First-principles data

Task: estimate the PBEsol result for MoWCoNi2Si4 (C2) (C2 order with 100% unlike pairs).
Answer: formation energy -0.16 eV atom⁻¹